Simulation summary

Within r2SCAN, tetragonal AlTiN2 in P4/mmm is found to have a magnetization M of 0.0 μB/atom.
tetragonal SrIr4B4 in P42/n was studied in PBEsol, where its Fermi-level density of states projected onto boron p orbitals equals 0.0878 per eV per atom of any kind.